amorphous Ga2O3 (a-Ga2O3), Ga atom (bonded to 5 O; 3.75 Å from the defect) at interstitial H (charge -1; as a hydroxyl; nearest metals Ga at 2.4 Å, Ga at 2.6 Å, Ga at 2.8 Å, Ga at 2.8 Å and Ga at 2.9 Å) | r²SCAN (remark: not checked against measurements; a learned potential made the glass; metals trap two of the electrons; without the cell's charged background, about 0.2 eV higher per unit of positive charge; with the core hole its sign may differ) | initial-state gallium 1s core-electron binding energy minus its mean value in the film without defects: 0.33 eV | initial-state Ga 1s core-level shift (CLS) from the same atom's binding energy in the pristine structure: 0.11 eV
a-GaZnO (Ga:Zn = 2:1), Ga atom (bonded to 4 O; 3.34 Å from the defect) at an O vacancy holding one H (charge -1; as H on metal; the missing O was bonded to 2 Ga and 1 Zn; nearest metals Ga at 1.8 Å, Ga at 1.9 Å, Ga at 3.1 Å, Ga at 3.1 Å and Zn at 3.3 Å) | r²SCAN (remark: not checked against measurements; a learned potential made the glass; metals trap two of the electrons; without the cell's charged background, about 0.2 eV higher per unit of positive charge; with the core hole its sign may differ) | initial-state gallium 1s core-electron binding energy minus its mean value in the film without defects: -0.10 eV | initial-state Ga 1s core-level shift (CLS) from the same atom's binding energy in the pristine structure: 0.01 eV
a-InGaO (In:Ga = 1:5), Ga atom (bonded to 4 O; 3.57 Å from the defect) at an O vacancy (charge +2; the missing O was bonded to 3 Ga; nearest metals Ga at 1.6 Å, Ga at 2.4 Å, Ga at 3.1 Å, In at 3.3 Å and Ga at 3.6 Å) | r²SCAN (remark: not checked against measurements; a learned potential made the glass; includes a lasting rearrangement of the glass; without the cell's charged background, about 0.2 eV higher per unit of positive charge; with the core hole its sign may differ) | initial-state gallium 1s core-electron binding energy minus its mean value in the film without defects: 0.38 eV | initial-state Ga 1s core-level shift (CLS) from the same atom's binding energy in the pristine structure: -0.18 eV